DFT results

| compound | space group | case | method | remark | result |
|---|---|---|---|---|---|
| In4AsP3 | P-43m | interstitial Ag, an ordered alloy | r2SCAN+rVV10 | - | Q_Bader(Ag), q = +1 0.15 e |
| cubic La2O3 | Ia-3 | Ag(La), on the 24d site with 6 O neighbours at a mean 2.45 Å | r²SCAN | this charge state isn't settled | Q_Bader(Ag), q = +3 1.12 e; Q_Bader(Ag), q = 0 1.11 e; Q_Bader(Ag), q = -1 0.84 e; Q_Bader(Ag), q = -2 0.52 e; Q_Bader(Ag), q = -4 -0.48 e |